DFT results

PBEsol on r²SCAN geometries run on NiAl (space group Pm-3m), Hf on Ni's site, rich limits set by the pure elements or spontaneous vacancies, ignoring other compounds (remark: not checked against measurements) finished: heat of solution of bulk hafnium at the Ni-rich limit = 2.83 eV, heat of solution of bulk hafnium at the Al-rich limit = 1.71 eV
optB86b-vdW on r²SCAN geometries run on WSi2 (space group I4/mmm), Ru on Si's site (remark: not checked against measurements; may not be converged with the cell's size) finished: solution energy of Ru relative to bulk Ru and bulk Si = 2.94 eV
r²SCAN+rVV10 run on hydrogenated amorphous carbon (a-C:H) with 36% H (modelled as C96H54), one triplet O2 molecule, at one cell's lowest site, centred 2.17 Å from the nearest atom of the undisturbed glass, closest contact O to H 2.18 Å (remark: not checked against measurements; the glass is a bond-switching model; the search can miss sites where the gas takes an electron or reacts) finished: solution energy (relative to the free gas, negative if bound) = -0.06 eV, zero-point energy (ZPE) contribution to the energy of solution = 0.03 eV
r²SCAN run on amorphous Ta50Si20N30 with one added Ta atom, relaxed from the largest voids, mean over sites (remark: not checked against measurements; a learned potential made the glass) finished: E_sol (ref. bulk Ta) = 0.04 eV
r²SCAN run on amorphous Ti37Al27C36 with one added Pd atom, relaxed from the largest voids, mean over sites (remark: not checked against measurements; a learned potential made the glass) finished: E_sol (ref. bulk Pd) = -0.96 eV
r²SCAN+rVV10 on rescaled r²SCAN geometries run on TiC (space group Fm-3m), B trapped at a vacancy of C, B next to 6 Ti, including the vacancy's formation, B taken from α-rhombohedral B, removed C referred to the pure element (remark: not checked against measurements) finished: E_sol (no ZPE) = 1.33 eV
optB86b-vdW on r²SCAN geometries run on titanium nitride (space group Fm-3m, cubic), point defect Pd_i (remark: not checked against measurements) finished: dissolution energy of Pd, referenced to bulk Pd = 10.10 eV
r²SCAN+rVV10 on r²SCAN geometries run on an extra Ga atom in amorphous AlN, charge +2, Fermi level at mid-gap, mean over cells' lowest sites (remark: not checked against measurements; a learned potential made the glass; charge or spin leaves the guest in some cells) finished: E_sol (ref. bulk Ga) = 2.24 eV, solution energy relative to a free gallium atom = -0.79 eV
r²SCAN run on tantalum (space group Im-3m, cubic), point defect Ag_i (remark: not checked against measurements) finished: dissolution energy of Ag, referenced to bulk Ag = 5.24 eV
r²SCAN+rVV10 run on amorphous SiOCN with 11 at.% H (Si40O40N18C10H14 model), one N2 molecule, at one cell's lowest site, centred 2.93 Å from the nearest atom of the undisturbed glass, closest contact N to H 2.34 Å (remark: not checked against measurements; the glass is a bond-switching model; for the intact gas, which may also react with the glass) finished: solution energy (relative to the free gas, negative if bound) = -0.31 eV, zero-point energy (ZPE) contribution to the energy of solution = 0.02 eV
r²SCAN run on single Zn impurity atom in glassy SiO2 with 1 OH group to 6 Si, charge 0, mean over cells' lowest sites (remark: not checked against measurements; the glass is a bond-switching model) finished: E_sol (ref. bulk Zn) = 0.54 eV, solution energy relative to a free zinc atom = -0.94 eV
r²SCAN run on interstitial Al atom in amorphous SiOC with 9% C and no H, charge +2, Fermi level at mid-gap, mean over cells' lowest sites (remark: not checked against measurements; the glass is a bond-switching model; the glass settled further in some cells) finished: E_sol (ref. bulk Al) = 2.07 eV, solution energy relative to a free aluminum atom = -1.51 eV